DFT results

2H-YCuO2 (space group P63/mmc) | DFT (r2SCAN) (remark: doubtful: two programs disagree under PBEsol) | extinction coefficient at 193 nm 0.957
Rb2LiIrO6 (space group Fm-3m) | DFT (PBEsol) | extinction coefficient at 193 nm 1.182
LiSr2NSe (space group P4/mmm) | DFT (PBEsol) | extinction coefficient at 193 nm 1.576
SrMgAlNbO6 (space group F-43m) | DFT (PBEsol) | extinction coefficient at 193 nm 0.518 | long-wavelength refractive index (mean over directions) 2.171 | birefringence (extraordinary less ordinary index) 0.000
Na2PbOTe (space group P4/mmm) | vdW-DF2 | extinction coefficient at 193 nm 1.462
YLiO2 (space group R-3m) | EV93 | extinction coefficient at 193 nm 0.720 | long-wavelength refractive index (mean over directions) 1.805 | birefringence (extraordinary less ordinary index) -0.220
SrHgF4 (space group P4/mmm) | AK13 | extinction coefficient at 193 nm 0.699 | long-wavelength refractive index (mean over directions) 1.583 | birefringence (extraordinary less ordinary index) -0.033
BaHgF4 (space group P4/mmm) | AK13 | extinction coefficient at 193 nm 0.668 | long-wavelength refractive index (mean over directions) 1.615 | birefringence (extraordinary less ordinary index) -0.024
CaMg2NSb (space group P4/mmm) | DFT (PBEsol) | extinction coefficient at 193 nm 2.100